First-principles data

Compound & Symmetry & Theory & Remark & Result \\
\hline
WRh$_8$ & #139 & HSE06 & - & mean density of states in a window of roughly ±0.2 eV centred on E$_F$ 0.631 states/eV per atom \\
LuYO4 & Cm & PBEsol & doubtful & directionally averaged hole effective mass (harmonic mean) 2.095 m₀ \\